At the WC level, Ti6AlInN2 [P4/mmm] (remark: doubtful: it includes the strain energy of another functional's geometry) shows a formation energy of -1.1 eV/atom.
At the PET-OMat-S (machine-learned potential) level, SrMg2InGe [I4mm] shows a formation energy of -0.4 eV/atom.
At the DFT-PBEsol level, Fe6In2SnSb [P-6m2] (ferromagnetic) shows a formation energy of 0.2 eV/atom.
According to DFT-r2SCAN, NbCr3Al2C2 [P3m1] has a formation energy of -0.2 eV/atom.
According to optB88-vdW, antiperovskite Y3TlC has a formation energy of -0.6 eV/atom.
According to MS-B86bl, YCuO3 [R-3c] has a formation energy of -1.9 eV/atom.
According to SevenNet-l3i5 (machine-learned potential), La2TiZnSb2O2 [P-4m2] has a formation energy of -1.7 eV/atom.
At the PET-OMAD-S (machine-learned potential) level, CsRbCd2SbAs [P1] shows a formation energy of -0.4 eV/atom.
At the rev-vdW-DF2 level, HfZrTaNbSn2 [Ama2] (remark: doubtful: it includes the strain energy of another functional's geometry) shows a formation energy of -0.3 eV/atom.
At the DFT-PBEsol level, RbCaSbCl6 [P312] shows a formation energy of -1.7 eV/atom.
At the MS-B86bl level, Hf4CO [Imma] (remark: doubtful: it includes the strain energy of another functional's geometry) shows a formation energy of -1.1 eV/atom.
According to PET-OMat-S (machine-learned potential), Cd3SbCl3 [Pm-3m] has a formation energy of -0.7 eV/atom.